First-principles data

| crystal | space group | case | theory | remark | result | measured |
|---|---|---|---|---|---|---|
| rhombohedral ScInSe2 | R3m | (11-20) surface, 5.7 Å thick film | HISS+SOC | - | electron affinity 3.45 eV | - |
| triclinic CaPdGa11 | P-1 | neutral gallium vacancy (10-fold site), supercell of 26 atoms | r2SCAN | - | average outward displacement of the defect's nearest neighbors -0.169 Å; max. displacement of host atoms 0.313 Å | - |
| monoclinic TaAs2 | C2/m | neutral tantalum antisite on the arsenic site (5-fold site), supercell of 36 atoms, under arsenic-rich conditions | MACE-MPA-0 (machine-learned potential) | doubtful | ΔE_f 4.02 eV | - |
| orthorhombic LiInS2 | Pna2_1 | - | LDA | - | computed VBM–CBM gap 2.11 eV | band gap 3.59 eV (298 K) |